DFT results

Q: What does WC give for Al<sub>5</sub>PtCuNi<sub>2</sub>Ir [No. 8] (remark: doubtful: it includes the strain energy of another functional's geometry)?
A: The energy of mixing from IrNi2Cu2Al5 and IrNi2Pt2Al5 in the Cm structure is 2.140 meV/atom.